Q: What does r²SCAN give for orthorhombic La2 Mg2 Y3 (Cmmm)?
A: The lanthanum 5d occupation number per atom is 2.6, the La 5d-band center vs. EF (occupied states) is -1.04 eV, the lanthanum 4f occupation number per atom is 0.1, the La 4f-band center vs. EF (occupied states) is -0.69 eV, the yttrium 4d occupation number per atom is 2.2 and the Y 4d-band center vs. EF (occupied states) is -0.94 eV.

Task: estimate the r2SCAN+rVV10 result for Sr3Au4Bi2 (C2/m).
Answer: gold 5d occupation number per atom 9.8, Au 5d-band center vs. EF (occupied states) -4.20 eV, bismuth 6s occupation number per atom 1.8, Bi 6s-band center vs. EF (occupied states) -10.86 eV, bismuth 6p occupation number per atom 4.3 and Bi 6p-band center vs. EF (occupied states) -2.16 eV

Task: estimate the r²SCAN result for Sc2CuN (Cmcm).
Answer: scandium 3d occupation number per atom 1.7, Sc 3d-band center vs. EF (occupied states) -2.44 eV, copper 3d occupation number per atom 9.7, Cu 3d-band center vs. EF (occupied states) -3.12 eV, nitrogen 2p occupation number per atom 4.2 and N 2p-band center vs. EF (occupied states) -3.95 eV

Q: What does r²SCAN give for rhombohedral As3 Mg4 Na1 (R3̄m)?
A: The arsenic 4s occupation number per atom is 1.8, the centroid of the occupied As 4s PDOS (E_VBM = 0) is -10.00 eV, the arsenic 4p occupation number per atom is 5.0 and the centroid of the occupied As 4p PDOS (E_VBM = 0) is -1.83 eV.

Task: estimate the r2SCAN+U result for rhombohedral Cs2 O12 Pu1 Ta3 (R3̄m).
Answer: cesium 5p occupation number per atom 6.0, centroid of the occupied Cs 5p PDOS (E_VBM = 0) -6.36 eV, plutonium 6d occupation number per atom 1.6, centroid of the occupied Pu 6d PDOS (E_VBM = 0) -3.78 eV, plutonium 5f occupation number per atom 4.7 and centroid of the occupied Pu 5f PDOS (E_VBM = 0) -2.32 eV

Q: What does r2SCAN+rVV10 give for monoclinic C₁₃H₁₉NO₇ (P2₁)?
A: The nitrogen 2p occupation number per atom is 3.0 and the centroid of the occupied N 2p PDOS (E_VBM = 0) is -5.97 eV.

Task: estimate the r²SCAN result for Sc4ZrGa5 (P4/mmm).
Answer: gallium 4p occupation number per atom 2.4 and Ga 4p-band center vs. EF (occupied states) -2.66 eV

Task: estimate the r²SCAN result for orthorhombic Ga5 La2 Pd3 (Ibam).
Answer: lanthanum 5d occupation number per atom 2.1, La 5d-band center vs. EF (occupied states) -2.39 eV, lanthanum 4f occupation number per atom 0.2, La 4f-band center vs. EF (occupied states) -1.75 eV, palladium 4d occupation number per atom 9.2 and Pd 4d-band center vs. EF (occupied states) -3.45 eV

Q: What does r²SCAN give for orthorhombic Al2 Pd8 Sb1 (Imm2)?
A: The palladium 4d occupation number per atom is 9.4, the Pd 4d-band center vs. EF (occupied states) is -2.96 eV, the aluminum 3p occupation number per atom is 2.0, the Al 3p-band center vs. EF (occupied states) is -3.62 eV, the antimony 5s occupation number per atom is 1.5 and the Sb 5s-band center vs. EF (occupied states) is -10.41 eV.

Task: estimate the r²SCAN result for trigonal Mo3 V2 W4 (P3̄m1).
Answer: vanadium 3d occupation number per atom 3.9, V 3d-band center vs. EF (occupied states) -1.84 eV, tungsten 5d occupation number per atom 4.9, W 5d-band center vs. EF (occupied states) -2.66 eV, molybdenum 4d occupation number per atom 5.2 and Mo 4d-band center vs. EF (occupied states) -2.86 eV

Q: What does r²SCAN give for monoclinic Ge5 La4 Si2 (P2/m)?
A: The germanium 4p occupation number per atom is 2.6, the Ge 4p-band center vs. EF (occupied states) is -2.81 eV, the silicon 3p occupation number per atom is 2.7 and the Si 3p-band center vs. EF (occupied states) is -3.64 eV.

Task: estimate the r²SCAN result for hexagonal Ca1 Ni2 Sn1 (P6₃/mmc).
Answer: nickel 3d occupation number per atom 9.0, Ni 3d-band center vs. EF (occupied states) -1.65 eV, tin 5s occupation number per atom 1.5, Sn 5s-band center vs. EF (occupied states) -8.22 eV, tin 5p occupation number per atom 3.5 and Sn 5p-band center vs. EF (occupied states) -3.18 eV

Q: What does r²SCAN give for tetragonal Cu1 Mn1 Rh6 (P4/mmm)?
A: The manganese 3d occupation number per atom is 5.5, the Mn 3d-band center vs. EF (occupied states) is -2.99 eV, the rhodium 4d occupation number per atom is 8.3, the Rh 4d-band center vs. EF (occupied states) is -2.79 eV, the copper 3d occupation number per atom is 9.7 and the Cu 3d-band center vs. EF (occupied states) is -2.68 eV.

Task: estimate the r2SCAN+rVV10 result for monoclinic Bi1 Sb2 Te3 Y6 (C2/m).
Answer: yttrium 4d occupation number per atom 2.1, bismuth 6s occupation number per atom 1.6, Bi 6s-band center vs. EF (occupied states) -11.58 eV, bismuth 6p occupation number per atom 3.9, Bi 6p-band center vs. EF (occupied states) -2.95 eV and antimony 5s occupation number per atom 1.5

Task: estimate the r²SCAN result for orthorhombic Pt2 Sb1 Sn1 (Pmma).
Answer: platinum 5d occupation number per atom 9.0, Pt 5d-band center vs. EF (occupied states) -3.93 eV, tin 5s occupation number per atom 1.5, Sn 5s-band center vs. EF (occupied states) -7.78 eV, tin 5p occupation number per atom 2.5 and Sn 5p-band center vs. EF (occupied states) -3.90 eV

Q: What does r²SCAN give for tetragonal La2 Mn1 Rh3 Sb4 (P4̄m2)?
A: The rhodium 4d occupation number per atom is 8.5, the Rh 4d-band center vs. EF (occupied states) is -2.57 eV, the antimony 5s occupation number per atom is 1.5, the Sb 5s-band center vs. EF (occupied states) is -10.14 eV, the antimony 5p occupation number per atom is 3.4 and the Sb 5p-band center vs. EF (occupied states) is -3.69 eV.

Task: estimate the r²SCAN result for rhombohedral B6 Ca1 Hf1 O18 Sr6 (R3̄).
Answer: hafnium 5d occupation number per atom 1.8, centroid of the occupied Hf 5d PDOS (E_VBM = 0) -4.06 eV, boron 2p occupation number per atom 1.1, centroid of the occupied B 2p PDOS (E_VBM = 0) -4.00 eV, oxygen 2p occupation number per atom 5.1 and centroid of the occupied O 2p PDOS (E_VBM = 0) -2.34 eV

Task: estimate the r²SCAN result for LiMg2Pt5 (I4/mmm).
Answer: platinum 5d occupation number per atom 9.2 and Pt 5d-band center vs. EF (occupied states) -3.20 eV

Task: estimate the r2SCAN+U result for Cs2AgNpI6 (P-3m1).
Answer: cesium 5p occupation number per atom 6.0, centroid of the occupied Cs 5p PDOS (E_VBM = 0) -8.20 eV, silver 4d occupation number per atom 9.9, centroid of the occupied Ag 4d PDOS (E_VBM = 0) -2.88 eV, neptunium 6d occupation number per atom 2.0 and neptunium 5f occupation number per atom 4.2

Task: estimate the r2SCAN+rVV10 result for InGa2As3 (Cc).
Answer: indium 5s occupation number per atom 1.0, centroid of the occupied In 5s PDOS (E_VBM = 0) -5.90 eV, indium 5p occupation number per atom 1.7, gallium 4s occupation number per atom 1.1, centroid of the occupied Ga 4s PDOS (E_VBM = 0) -7.03 eV and gallium 4p occupation number per atom 1.8

Q: What does r²SCAN give for U3Cu4Ge4 (Immm)?
A: The germanium 4s occupation number per atom is 1.3, the Ge 4s-band center vs. EF (occupied states) is -8.88 eV, the germanium 4p occupation number per atom is 3.0 and the Ge 4p-band center vs. EF (occupied states) is -2.96 eV.

Task: estimate the r²SCAN result for Rb3TlO3 (C2/m).
Answer: rubidium 4p occupation number per atom 5.9, centroid of the occupied Rb 4p PDOS (E_VBM = 0) -10.07 eV, thallium 6s occupation number per atom 1.0, centroid of the occupied Tl 6s PDOS (E_VBM = 0) -4.54 eV, thallium 6p occupation number per atom 0.9 and centroid of the occupied Tl 6p PDOS (E_VBM = 0) -1.96 eV

Task: estimate the r²SCAN result for monoclinic Sb1 Zn1 Zr2 (P2₁/m).
Answer: zirconium 4d occupation number per atom 3.4, Zr 4d-band center vs. EF (occupied states) -1.75 eV, zinc 3d occupation number per atom 9.9, Zn 3d-band center vs. EF (occupied states) -7.46 eV, antimony 5s occupation number per atom 1.5 and Sb 5s-band center vs. EF (occupied states) -10.51 eV

Q: What does r²SCAN give for orthorhombic Ca5 Ga1 Mg2 (Pbam)?
A: The gallium 4s occupation number per atom is 1.7, the Ga 4s-band center vs. EF (occupied states) is -5.70 eV, the gallium 4p occupation number per atom is 3.6 and the Ga 4p-band center vs. EF (occupied states) is -1.15 eV.

Task: estimate the r²SCAN result for tetragonal Ag2 Au1 Ga1 (P4/mmm).
Answer: gallium 4p occupation number per atom 2.5 and Ga 4p-band center vs. EF (occupied states) -3.76 eV

Q: What does r2SCAN+rVV10 give for monoclinic Ga2 H2 O9 S1 Te1 (P2₁/m)?
A: The oxygen 2p occupation number per atom is 4.9 and the centroid of the occupied O 2p PDOS (E_VBM = 0) is -2.78 eV.

Q: What does r²SCAN give for orthorhombic Co2 Pd1 Pt1 (Cmmm)?
A: The cobalt 3d occupation number per atom is 7.6, the Co 3d-band center vs. EF (occupied states) is -2.73 eV, the palladium 4d occupation number per atom is 9.3, the Pd 4d-band center vs. EF (occupied states) is -3.46 eV, the platinum 5d occupation number per atom is 9.0 and the Pt 5d-band center vs. EF (occupied states) is -3.81 eV.

Q: What does r2SCAN+rVV10 give for triclinic C₁₅H₁₁BrO₃S (P1̄)?
A: The carbon 2p occupation number per atom is 2.8, the centroid of the occupied C 2p PDOS (E_VBM = 0) is -4.59 eV, the hydrogen 1s occupation number per atom is 0.7, the centroid of the occupied H 1s PDOS (E_VBM = 0) is -5.36 eV, the oxygen 2p occupation number per atom is 4.6 and the centroid of the occupied O 2p PDOS (E_VBM = 0) is -4.06 eV.

Task: estimate the r2SCAN+rVV10 result for rhombohedral Ag1 Hg2 I1 (R3m).
Answer: silver 4d occupation number per atom 9.9, centroid of the occupied Ag 4d PDOS (E_VBM = 0) -4.78 eV, mercury 5d occupation number per atom 10, centroid of the occupied Hg 5d PDOS (E_VBM = 0) -7.23 eV, iodine 5p occupation number per atom 5.5 and centroid of the occupied I 5p PDOS (E_VBM = 0) -3.78 eV

Q: What does r2SCAN+U give for Li2CoCrO4 (P2/m)?
A: The cobalt 3d occupation number per atom is 7.2, the centroid of the occupied Co 3d PDOS (E_VBM = 0) is -2.64 eV, the chromium 3d occupation number per atom is 4.1, the centroid of the occupied Cr 3d PDOS (E_VBM = 0) is -2.16 eV, the oxygen 2p occupation number per atom is 5.1 and the centroid of the occupied O 2p PDOS (E_VBM = 0) is -3.62 eV.

Q: What does r²SCAN give for Pd3Au8 (C2/m)?
A: The palladium 4d occupation number per atom is 9.5, the Pd 4d-band center vs. EF (occupied states) is -2.14 eV, the gold 5d occupation number per atom is 9.7 and the Au 5d-band center vs. EF (occupied states) is -4.15 eV.

Task: estimate the r²SCAN result for orthorhombic Cu5 Fe1 Pd2 (Pbam).
Answer: iron 3d occupation number per atom 6.5, Fe 3d-band center vs. EF (occupied states) -3.77 eV, palladium 4d occupation number per atom 9.4, Pd 4d-band center vs. EF (occupied states) -3.41 eV, copper 3d occupation number per atom 9.8 and Cu 3d-band center vs. EF (occupied states) -2.71 eV